Calculated properties

1. La3Cr2C6 [P63/m]: DFT (r2SCAN) ⟨q_Bader⟩(La) 1.61 e, ⟨q_Bader⟩(Cr) 0.91 e, ⟨q_Bader⟩(C) -1.11 e
2. Fe3Mo [Pm-3n]: hybrid DFT (HSE06) calculated band gap 0.00 eV